DFT results

tetragonal ordered Mg0.5Zn0.5Te (#115) | GGA-PBEsol | theoretical smallest direct gap: 1.629 eV